DFT results

[scalar-relativistic MP2] isolated neutral Na–In atom pair, lowest electronic state found, relative to the separate atoms (remark: not checked against measurements): V(r = 0.5 Å) = 1051.2 eV, V(r = 0.6 Å) = 597.0 eV, V(r = 0.7 Å) = 362.8 eV, V(r = 0.8 Å) = 233.0 eV, V(r = 0.9 Å) = 152.2 eV, V(r = 1 Å) = 97.00 eV
[scalar-relativistic ωB97M-V] isolated neutral Ba–La atom pair, lowest electronic state found, relative to the separate atoms (remark: not checked against measurements): V(r = 0.8 Å) = 797.3 eV, V(r = 0.9 Å) = 511.5 eV, V(r = 1 Å) = 341.6 eV, V(r = 1.1 Å) = 237.2 eV, V(r = 1.2 Å) = 168.6 eV, V(r = 1.3 Å) = 121.1 eV
[scalar-relativistic CCSD(T)] isolated neutral Be–Nb atom pair, lowest electronic state found, relative to the separate atoms (remark: not checked against measurements): V(r = 0.35 Å) = 1009.1 eV, V(r = 0.4 Å) = 715.3 eV, V(r = 0.45 Å) = 517.7 eV, V(r = 0.5 Å) = 383.1 eV, V(r = 0.6 Å) = 222.8 eV, V(r = 0.7 Å) = 136.8 eV
[scalar-relativistic LDA] isolated neutral K–Br atom pair, lowest electronic state found, relative to the separate atoms (remark: not checked against measurements): V(r = 1.1 Å) = 82.94 eV, V(r = 1.2 Å) = 55.44 eV, V(r = 1.3 Å) = 38.05 eV, V(r = 1.4 Å) = 26.83 eV, V(r = 1.5 Å) = 18.60 eV, V(r = 1.6 Å) = 12.27 eV
[scalar-relativistic r2SCAN] isolated neutral S–Zn atom pair, lowest electronic state found, relative to the separate atoms (remark: not checked against measurements): V(r = 1.8 Å) = -0.953 eV, V(r = 2 Å) = -1.591 eV
[scalar-relativistic Hartree-Fock] an isolated pair of neutral Ti and Ga atoms, lowest electronic state found, relative to the separate atoms (remark: not checked against measurements): V(r = 2 Å) = 2.139 eV, V(r = 2.2 Å) = 0.809 eV
[scalar-relativistic Hartree-Fock] an isolated pair of neutral Se and Pb atoms, lowest electronic state found, relative to the separate atoms (remark: not checked against measurements; lacks spin-orbit coupling, which matters here): V(r = 1.1 Å) = 155.5 eV, V(r = 1.2 Å) = 100.7 eV, V(r = 1.3 Å) = 66.00 eV, V(r = 1.4 Å) = 43.32 eV, V(r = 1.5 Å) = 28.13 eV, V(r = 1.6 Å) = 17.80 eV
[scalar-relativistic Hartree-Fock] system of two uncharged Cr atoms in free space, lowest electronic state found, relative to the separate atoms (remark: not checked against measurements): V(r = 1.8 Å) = 3.536 eV
[scalar-relativistic r2SCAN] an isolated pair of neutral B and S atoms, lowest electronic state found, relative to the separate atoms (remark: not checked against measurements): V(r = 1.3 Å) = -2.603 eV, V(r = 1.4 Å) = -4.830 eV
[scalar-relativistic LDA] isolated neutral Ca–Ag atom pair, lowest electronic state found, relative to the separate atoms (remark: not checked against measurements): V(r = 0.25 Å) = 9733.8 eV, V(r = 0.3 Å) = 6482.9 eV, V(r = 0.35 Å) = 4363.1 eV, V(r = 0.4 Å) = 3051.2 eV, V(r = 0.45 Å) = 2203.8 eV, V(r = 0.5 Å) = 1632.5 eV
[scalar-relativistic MP2] isolated neutral Kr–Lu atom pair, lowest electronic state found, relative to the separate atoms (remark: not checked against measurements; less sure, as one determinant describes the pair poorly): V(r = 3 Å) = 0.399 eV, V(r = 3.25 Å) = 0.187 eV, V(r = 3.5 Å) = 0.092 eV
[scalar-relativistic CCSD(T)] isolated neutral Sr–Pd atom pair, lowest electronic state found, relative to the separate atoms (remark: not checked against measurements): V(r = 1.8 Å) = 2.459 eV, V(r = 2 Å) = -0.579 eV, V(r = 2.2 Å) = -1.711 eV
[scalar-relativistic CCSD(T)] isolated neutral Pd–Au atom pair, lowest electronic state found, relative to the separate atoms (remark: not checked against measurements): V(r = 1.6 Å) = 19.30 eV, V(r = 1.8 Å) = 6.539 eV, V(r = 2 Å) = 1.182 eV, V(r = 2.2 Å) = -0.873 eV, V(r = 2.4 Å) = -1.474 eV
[scalar-relativistic ωB97M-V] isolated neutral Sc–Lu atom pair, lowest electronic state found, relative to the separate atoms (remark: not checked against measurements): V(r = 0.7 Å) = 601.5 eV, V(r = 0.8 Å) = 356.3 eV, V(r = 0.9 Å) = 216.3 eV, V(r = 1 Å) = 134.8 eV, V(r = 1.1 Å) = 86.48 eV, V(r = 1.2 Å) = 56.39 eV
[scalar-relativistic Hartree-Fock] isolated neutral Be–Ba atom pair, lowest electronic state found, relative to the separate atoms (remark: not checked against measurements): V(r = 0.4 Å) = 916.8 eV, V(r = 0.45 Å) = 687.6 eV, V(r = 0.5 Å) = 524.1 eV, V(r = 0.6 Å) = 313.6 eV, V(r = 0.7 Å) = 196.9 eV, V(r = 0.8 Å) = 129.8 eV
[scalar-relativistic PBE0] isolated neutral B–Ge atom pair, lowest electronic state found, relative to the separate atoms (remark: not checked against measurements): V(r = 0.1 Å) = 11157.3 eV, V(r = 0.125 Å) = 7734.0 eV, V(r = 0.15 Å) = 5590.2 eV, V(r = 0.2 Å) = 3171.7 eV, V(r = 0.25 Å) = 1966.7 eV, V(r = 0.3 Å) = 1313.5 eV
[scalar-relativistic ωB97M-V] isolated neutral Ba–Tl atom pair, lowest electronic state found, relative to the separate atoms (remark: not checked against measurements; lacks spin-orbit coupling, which matters here): V(r = 2 Å) = 9.446 eV, V(r = 2.2 Å) = 4.733 eV, V(r = 2.4 Å) = 2.231 eV, V(r = 2.6 Å) = 0.830 eV, V(r = 2.8 Å) = 0.148 eV
[scalar-relativistic Hartree-Fock] an isolated pair of neutral Mg and Ge atoms, lowest electronic state found, relative to the separate atoms (remark: not checked against measurements): V(r = 0.5 Å) = 770.8 eV, V(r = 0.6 Å) = 456.5 eV, V(r = 0.7 Å) = 274.0 eV, V(r = 0.8 Å) = 162.8 eV, V(r = 0.9 Å) = 99.97 eV, V(r = 1 Å) = 64.28 eV
[scalar-relativistic r2SCAN] isolated neutral S–Hg atom pair, lowest electronic state found, relative to the separate atoms (remark: not checked against measurements): V(r = 1.3 Å) = 36.62 eV, V(r = 1.4 Å) = 23.21 eV, V(r = 1.5 Å) = 14.34 eV, V(r = 1.6 Å) = 8.492 eV, V(r = 1.8 Å) = 2.299 eV, V(r = 2 Å) = 0.017 eV
[scalar-relativistic PBE0] isolated neutral Cu–Rb atom pair, lowest electronic state found, relative to the separate atoms (remark: not checked against measurements): V(r = 1.2 Å) = 45.35 eV, V(r = 1.3 Å) = 29.17 eV, V(r = 1.4 Å) = 18.74 eV, V(r = 1.5 Å) = 12.00 eV, V(r = 1.6 Å) = 7.646 eV, V(r = 1.8 Å) = 2.945 eV
[scalar-relativistic LDA] an isolated pair of neutral F and Cs atoms, lowest electronic state found, relative to the separate atoms (remark: not checked against measurements): V(r = 1.1 Å) = 43.59 eV, V(r = 1.2 Å) = 25.08 eV, V(r = 1.3 Å) = 13.84 eV, V(r = 1.4 Å) = 6.849 eV, V(r = 1.5 Å) = 2.341 eV, V(r = 1.6 Å) = -0.676 eV
[scalar-relativistic PBE0] an isolated pair of neutral Br and Hf atoms, lowest electronic state found, relative to the separate atoms (remark: not checked against measurements): V(r = 0.8 Å) = 513.4 eV, V(r = 0.9 Å) = 318.1 eV, V(r = 1 Å) = 201.9 eV
[scalar-relativistic LDA] isolated neutral He–In atom pair, lowest electronic state found, relative to the separate atoms (remark: not checked against measurements): V(r = 0.7 Å) = 82.10 eV, V(r = 0.8 Å) = 52.49 eV, V(r = 0.9 Å) = 33.81 eV, V(r = 1 Å) = 21.86 eV, V(r = 1.1 Å) = 14.23 eV, V(r = 1.2 Å) = 9.355 eV
[scalar-relativistic r2SCAN] isolated neutral Fe–Mo atom pair, lowest electronic state found, relative to the separate atoms (remark: not checked against measurements): V(r = 0.25 Å) = 11076.4 eV, V(r = 0.3 Å) = 7195.6 eV, V(r = 0.35 Å) = 4802.6 eV, V(r = 0.4 Å) = 3346.8 eV, V(r = 0.45 Å) = 2392.5 eV, V(r = 0.5 Å) = 1748.1 eV